Simulation summary

DFT (PBEsol) run on GaIrCaSrO₆ [Cm], -1% uniaxial strain along [001] finished: magnetic moment = 0.2 Bohr magnetons per atom
hybrid DFT (HSE06) run on AlCoRhMn [F4̄3m] finished: magnetic moment = 1.3 Bohr magnetons per atom